First-principles data

compound & symmetry & system & theory & result \\
\hline
Cu2ZnAlSe4 & I-42m & Va_{Zn}×, 32-atom cell & HSE & density of states within about 0.4 eV of the Fermi level 0.470 states/eV per atom \\
Mg3Rh3In & R-3m & - & GGA-PBEsol & density of states within about 0.4 eV of the Fermi level 0.304 states/eV per atom; shear modulus (Hill average) 62.47 GPa; Young's modulus (Hill average) 158.5 GPa; elastic constant C11 211.1 GPa; elastic constant C12 79.38 GPa; elastic constant C13 68.25 GPa \\
ZrAl2Si & I4/mmm & Cd_{Al}, 1 in 18 & SG4 & density of states within about 0.4 eV of the Fermi level 0.357 states/eV per atom \\
La5Ga2Sn & I4/mcm & neutral La vacancy (6-fold site), 32-atom cell & GGA-PBEsol & density of states within about 0.4 eV of the Fermi level 1.087 states/eV per atom \\